surface-hydroxylated m-HfO2(-111) (2.3 OH_t and 2.3 OH_br per nm²), C atom (bonded to 2 H, O and C) of intact adsorbed SiMe3(OEt), surface concentration Γ = 0.76 nm⁻² by r2SCAN on r2SCAN+rVV10 geometries => ground-state q_Bader(C) 0.48 e, Q_Bader of C (final state, incl. core-hole charge) -0.59 e, increase in the adsorbate's Bader electron population with the core hole (an overestimate of the charge transfer) 0.11
ordered Hf0.5Zr0.5O2 (Pc, No. 7), Ge at the Hf position (Ge_Hf), ordered alloy, lowest-energy configuration for each charge state by r2SCAN (remark: not checked against measurements) => donor level (+/0) above E_v 0.05 eV, pressure coefficient of the (+1/0) transition level relative to the valence band maximum -4 meV/GPa, shift per unit pressure of the (+1/0) trap depth measured from the conduction band edge, E_C − E_T 17 meV/GPa
CH3Cl adsorbed on Al/Ni-terminated NiAl(110) by r2SCAN+rVV10//rev-vdW-DF2 (remark: the same calculation in rev-vdW-DF2 missed its lab check) => E_ads (negative if bound) -0.36 eV, formation energy taking CH4(g), HCl(g) and H2(g) as reference states 0.59 eV
bare, unpassivated NiSi(010) (space group No. 62, Pnma setting, b shortest), surface Si atom (bonded to 4 Ni and Si, and to C of the adsorbate; 0.2 Å above the adsorbate-free surface's top heavy atom; one of 2 alike) beside reacted InMe3 (split into CH3In (on Ni and Si) and 2 × CH3 (on Si)), surface concentration Γ = 0.89 nm⁻² by PBEsol ΔSCF on r2SCAN+rVV10 geometries (remark: its lab check passed, but had no case like this; the thin slab distorts; the surface is metastable, as it has a lower form; other products may be lower) => E_B(Si 2p3/2) (E_F = 0, calibrated to one experimental line) 99.40 eV, binding energy offset of the silicon 2p3/2 photoemission peak from the substrate's own peak -0.36 eV
Al(CH3)3Br(a) → Al(CH3)3(a) + Br(a) on the Al-terminated (110) face of Al3Ta by optB88-vdW//rev-vdW-DF2 (remark: the same calculation in rev-vdW-DF2 missed its lab check; only an estimate, as no saddle converged) => forward activation barrier from the adsorbed reactant 0.29 eV
β-Si3N4(0001) with 6.0 NH2 and 6.0 NH per nm², etch step (*N)2(*NH)Si(SH) + H2O(g) → (*N)2Si(OH)(SH)···*NH2 (H2O adding across the Si-N back bond (to *NH)), 1.50 nm² cell by RPBE//r2SCAN+rVV10 (remark: r2SCAN+rVV10 missed its lab check on barriers) => ΔE‡ relative to the adsorbed reactants 2.20 eV, transition-state energy minus the sum of the isolated reactant energies 2.08 eV, activation energy of the reverse reaction 0.64 eV
a-In–Ga–Zn–O with cation ratio In:Ga:Zn = 1:3:2, Ga atom (bonded to 4 O; 3.01 Å from the defect) at an O vacancy holding one H (charge +1; as H on metal; the missing O was bonded to 2 In and 1 Ga; nearest metals Ga at 1.8 Å, In at 2.1 Å, In at 2.2 Å, Ga at 3.1 Å and Ga at 3.2 Å) by HSE06 on r2SCAN geometries (remark: such values missed their lab check; a learned potential made the glass; the sign means little, as η is near 1) => NQCC C_Q for Ga-71 21.2 MHz
titanium trialuminide (TiAl3) (I4/mmm, No. 139), vacancy-assisted Fe migration, on the Al sublattice, in a pair with one Al vacancy by optB86b-vdW on r2SCAN geometries (remark: not checked against measurements) => E_b(solute–vacancy), with E_b > 0 for attraction 0.20 eV
Ti2AlN (P63/mmc), r2SCAN structure by LAK + Boltzmann transport with a constant mean free path (remark: the same calculation in r2SCAN missed its lab check) => low-field Hall coefficient R_0 for H ∥ a at T = 295 K -0.083 ×10⁻¹⁰ m³/C, low-field ordinary Hall coeff. (295 K, B ∥ c, n-type negative) -2.20 ×10⁻¹⁰ m³/C, directional mean of the ordinary Hall coefficient for ω_cτ ≪ 1 at 295 K (R_H < 0 for electrons) -0.790 ×10⁻¹⁰ m³/C
a-In–Ga–Zn–O with cation ratio In:Ga:Zn = 1:2:1, O atom (bonded to 4 Zn; to 3 Zn without the defect; 2.49 Å from the defect) at interstitial H (charge -1; as H on metal; nearest metals Zn at 1.8 Å, In at 1.9 Å, Zn at 2.8 Å, Ga at 3.0 Å and Zn at 3.2 Å) by r2SCAN (remark: not checked against measurements; a learned potential made the glass; usually not the lowest form at this charge; includes a lasting rearrangement of the glass; without the cell's charged background, about 0.2 eV higher per unit of positive charge; with the core hole its sign may differ) => initial-state O 1s core-level binding energy shift relative to the O average in the defect-free film -0.86 eV, initial-state chemical shift of the O 1s XPS binding energy from the same atom's defect-free value -0.14 eV
the gas-phase reaction Sn(thd)2 → Sn(thd) + thd, thd: 2,2,6,6-tetramethyl-3,5-heptanedionato by a collision-limit estimate on ωB97M(2)//PBE0-D3(BJ) (remark: not checked against measurements) => log₁₀ of the upper-bound high-pressure-limit rate coefficient in s⁻¹ at 200 °C -19.8, log₁₀ of the upper-bound high-pressure-limit rate coefficient in s⁻¹ at 300 °C -12.5, log₁₀ of the upper-bound high-pressure-limit rate coefficient in s⁻¹ at 400 °C -7.4
T-phase (P42/nmc) ZrO2 (101) film with 5 layers of metal ions and vacuum on both sides, Miller indices referred to a 3.6 × 3.6 × 5.2 Å cell, NH substituted for O, 2 per 45 Å² surface cell on each side by r2SCAN+rVV10 (remark: not checked against measurements) => interlayer spacing between cation layers 1 and 2 (numbered from the surface, averaged over both faces) 2.917 Å, interlayer spacing between cation layers 2 and 3 (numbered from the surface, averaged over both faces) 2.949 Å
3C-SiC (space group F-43m) with 1.56% of the C atoms replaced by Bi (7.6×10²⁰ cm⁻³), neutral dopants in a periodic supercell, undoped r2SCAN lattice parameters, without SOC by HSE06 on r2SCAN geometries (remark: this method missed its lab check) => Drude effective mass of the dopant-free host with as many conduction electrons, modelled with rigid bands 0.335 mₑ, unscreened intraband plasma energy ħω_p of the dopant-free host with the Fermi level rigidly shifted to the same electron density 1.76 eV
interstitial O in amorphous InGaZnO4 of low density (4.75 g/cm³), at a site where it rests at charge 0 as a peroxide ion, with O bonded to Zn at 2.01 Å, In at 2.25 Å, and O bonded to Ga at 1.90 Å, In at 2.27 Å by HISS (remark: a learned potential made the glass; not checked against measurements, and a related check on crystals missed; one site in one model) => transition level (0/2-) below E_c 1.31 eV, transition level (0/2-) above E_v 2.14 eV
a-TiO2 with a surface OH coverage of 4.1 per nm², reaction O-H* + RuCpEt(CO)2 → O-RuEt(CO)2* + CpH (RuCpEt(CO)2 = dicarbonyl(cyclopentadienyl)(ethyl)ruthenium), 1.46 nm² surface unit cell, gas-phase pressure of 10 Pa by transition-state theory on rev-vdW-DF2//r2SCAN+rVV10 (remark: this method missed its lab check on sticking probabilities; a higher saddle may lie on the way; one patch of a glass that a learned potential made; with estimated vibrations) => log10 of net reaction events per site per second at 150 °C, disregarding competing reactions -8.9, log10 of net reaction events per site per second at 250 °C, disregarding competing reactions -6.9, log10 of net reaction events per site per second at 350 °C, disregarding competing reactions -5.6, log10 of net reaction events per site per second at 450 °C, disregarding competing reactions -4.7
wurtzite AlN (P63mc), P on Al's site by HSE06 => highest thermodynamically stable charge state 2 e
(101)-oriented α-cristobalite SiO2 with a single-silanol surface concentration of 4.9 × 10¹⁴ cm⁻², N atom (in C6H18N3Si; bonded to 2 C and Si; accepting an H bond from O) of the adsorbed product of the step O-H* + SiH(NMe2)3 → O-Si(NMe2)3* + H2, surface concentration Γ = 0.61 nm⁻² by HSE06 ΔSCF on r2SCAN+rVV10 geometries (remark: its lab check passed, but had no case like this; the product may have lower forms) => BE(N 1s) relative to E_vac of the surface prior to adsorption (single-line experimental calibration) 404.39 eV
monoclinic HfO2(001) between Ti3AlC(001) electrodes, Al atom (bonded to 1 O at 1.88 Å, 1 N at 2.00 Å and 3 Ti at 2.81 to 2.98 Å; bonded to the added N; in the electrode's outer plane) at interstitial N (0.4 Å outside the electrode's outer plane) in a stack by PBEsol ΔSCF on r2SCAN geometries (remark: atoms' shifts narrowly missed their lab check; one small model of the interface; the stack's own moments are left out) => E_B(Al 2p) relative to E_F, calibrated to one measured peak 73.50 eV
a-Al2O3 with a surface OH coverage of 7.2 per nm², reaction O-H* + Hf(NO3)4 → O-Hf(NO3)3* + HNO3, surface cell area 1.11 nm² by optB88-vdW//r2SCAN+rVV10 (remark: r2SCAN+rVV10 missed its lab check on barriers; one patch of a glass that a learned potential made; other bonds change too; the slab has a lower form) => transition-state level, with the zero of energy at the separated reactants -1.36 eV
amorphous carbon-doped silicon oxide (SiCOH) with a methyl/Si molar ratio of two thirds (represented by Si27C18O45H54), reaction Si-O + H2S → Si-SH + H-O of one molecule with one Si-O bond, product structure for one 1.62 Å bond taken as typical, between an attacked Si with 3 O and 1 C nearest neighbours and a leaving O with 2 Si at 150° to the bond by r2SCAN+rVV10 (remark: the glass is a bond-switching model) => Bader atomic charge Q of the attacked silicon centre 3.01 e, Bader effective charge of the departing O atom -1.46 e, partial charge (Bader) on the molecule's S -0.70 e, net Bader charge on the transferring H 0.64 e
process e⁻ + C2F5Cl → CF2Cl⁻ + CF3 (DEA, gas phase), parent molecule: chloropentafluoroethane by PBE0-D3(BJ)//ωB97X-D3(BJ) (remark: not checked against measurements) => thermodynamic threshold (T = 0 K) 1.90 eV
H interstitial at the asymmetric 70° (10 -6 -4 1)/(8 -6 -2 -9) grain boundary in hcp Ru, stability rank 58 (of 112 sites, from the most stable down) by ML interatomic potential, 0.99 solute atoms per nm² of area by RPBE (remark: not checked against measurements; it moved off that site as it relaxed) => E_seg relative to the most stable site in bulk Ru (negative if bound) -0.23 eV
bare (111)-oriented rhodium surface, C atom (bonded to 3 F and C) of intact adsorbed CF3COOH, surface concentration Γ = 1.01 nm⁻² by RPBE ΔSCF on r2SCAN+rVV10 geometries (remark: not checked against measurements) => work-function-corrected C 1s BE shift (adsorbate-free surface Φ added) relative to C bonded to 3 F and C in gas-phase CF3COOH -2.92 eV
β-gallium sesquioxide, pair made of C at the O position and Sn at the Ga position (C_O–Sn_Ga), charge +1, at a 3-fold site of O and a 6-fold site of Ga, Cs symmetry by HSE06 at r2SCAN's lattice => bond length r(C–O) in the defect centre 1.546 Å
NH3 on W(110) bearing a (2×1) half layer of O at threefold sites, coverage 0.88 × 10¹⁴ cm⁻², molecular state by rev-vdW-DF2 (remark: not checked against measurements) => adsorption energy E_ads (negative = exothermic) -1.10 eV
fluorine-terminated 4H-SiC(0001) with one Si-F bond per top-layer Si atom, etch step (*C)3SiF + HF(g) → (*C)2SiF2 + *CH (HF breaking the Si-C back bond), cell area 0.98 nm² by RPBE//r2SCAN+rVV10 (remark: r2SCAN+rVV10 missed its lab check on barriers; on the hexagonally stacked one of this polytype's two terraces) => ΔE‡ relative to the adsorbed reactants 3.23 eV, transition-state energy minus the sum of the isolated reactant energies 3.26 eV, activation energy of the reverse reaction 1.26 eV
P substituting for Si at the (112)[1-10] symmetric tilt grain boundary in C11b WSi2, substituting on the most open Si site, one solute atom per 0.82 nm² by r2SCAN (remark: not checked against measurements) => ΔE_seg from a substitutional site in bulk WSi2 (negative = attractive) -0.14 eV
dissociative ionization of gas-phase TiCl2(OH)2 by electron impact to give TiCl(OH)2⁺ + Cl + 2e⁻ by PBE0-D3(BJ)//ωB97X-D3(BJ) (remark: not checked against measurements) => thermodynamic threshold (T = 0 K) 11.96 eV
reaction SiHCl2* → SiCl2* + H* on Si-terminated ZrSi2(021) (axes c < a < b) by harmonic transition-state theory on RPBE//rev-vdW-DF2 (remark: the barrier may be too low, as DFT didn't follow the whole path) => lg(k_fwd/s⁻¹) at 200 °C 7.3, lg(k_fwd/s⁻¹) at 300 °C 8.3, lg(k_fwd/s⁻¹) at 400 °C 9.0, log10 of the reverse rate constant in s⁻¹ at 300 °C, per site at unit coverages 4.7
a-In–Ga–Zn–O with cation ratio In:Ga:Zn = 2:1:2, O atom (neighbours Zn at 2.03 Å (which has 4 O), In at 2.09 Å (5 O), In at 2.12 Å (5 O), In at 2.34 Å (6 O); 2.43 Å from the defect) at an O vacancy (charge +2; the missing O was bonded to 2 In and 2 Zn; nearest metals In at 2.4 Å, Zn at 2.7 Å, In at 2.8 Å, Zn at 3.2 Å and In at 3.6 Å) by LAK on r2SCAN geometries (remark: such values missed their lab check; a learned potential made the glass; includes a lasting rearrangement of the glass) => electric quadrupole coupling constant C_Q of the O-17 nucleus 2.31 MHz, quadrupole asymmetry parameter η 0.76
LiNbO3-type lithium metatantalate, Ti at the Ta position (Ti_Ta) by DD-RSH-CAM (remark: less sure for a partly filled d or f shell; this method missed its lab check) => triple donor level (3+/2+) above E_v 2.07 eV, triple donor level (3+/2+) below E_c 4.55 eV, double acceptor level (-/2-) above E_v 5.17 eV, double acceptor level (-/2-) below E_c 1.45 eV
Mn–Sn pair (neutral atoms, isolated), interaction energy as a fraction of the bare internuclear repulsion, lowest state identified by scalar-relativistic r2SCAN (remark: not checked against measurements) => screening function φ(2.2 Å) -0.000152, screening function φ(2.4 Å) -0.000248